formula & symmetry & method & density ρ [g/cm³] & energy above the convex hull of competing phases [meV atom⁻¹] & energy of cohesion [eV per atom] & total density of states (TDOS) at E$_F$ [per eV per atom] \\
\hline
orthorhombic V$_3$Fe$_5$Zn$_2$ & Pmma & r²SCAN & 7.33 & 31 & 4.12 & 0.47 \\
NbNi2As3 & Pmmn & r2SCAN+rVV10 & 8.25 & 39 & 4.74 & 0.33 \\